## Li2SrPbO4 (I-42m)
HSE06 results
calculated band gap: 3.0 eV